Computed values

We ran ωB97M-V//r2SCAN+rVV10 on H2 adsorbed on a full inhibitor layer of ethanol (bound by EtOH + OH* → C2H5O* + H2O; 5.4 per nm²) on OH-terminated amorphous Al2O3 (7.2 OH nm⁻²) (cell footprint 1.11 nm²) (remark: r2SCAN+rVV10 missed its lab check on layers' densities and losses; one patch of a glass that a learned potential made; the reference surface relaxed to a lower form; the slab has a lower form) and found that its molecular adsorption energy (negative if bound) is -0.11 eV.